Within r2SCAN, Fe3Ni2Si3 (P6_3/mcm) is found to have a B_0 of 194 GPa.